Simulation summary

Crystal & System & Theory & Remark & Result \\
\hline
PF3 adsorbate on a Ni/Si-terminated NiSi(010) slab (bulk axes b < a < c) & - & r²SCAN+rVV10//rev-vdW-DF2 & the same calculation in rev-vdW-DF2 missed its lab check & adsorption energy E_ads (negative = bound) -1.32 eV; E_f [HF(g)/PH3(g)/H2(g) reference] -2.72 eV \\
CoCp2 adsorbed on bare GaAs(110) & coverage 0.74 per nm², intact & RPBE-D3//r²SCAN+rVV10 & the same calculation in r2SCAN+rVV10 missed its lab check & adsorption energy (negative if bound) -0.86 eV \\
B2H6 on substrate-free monolayer h-BN & coverage 0.74 per nm², intact & r²SCAN+rVV10 & not checked against measurements & adsorption energy (negative if bound) -0.23 eV \\
MoCl4 adsorbed on the Mo(321) surface precovered with 12.6 × 10^14 NH/cm² & 1.11 nm² cell & optB88-vdW//rev-vdW-DF2 & the same calculation in rev-vdW-DF2 missed its lab check on clean surfaces; it may split as it lands & adsorption energy E_ads (negative = bound) -4.73 eV \\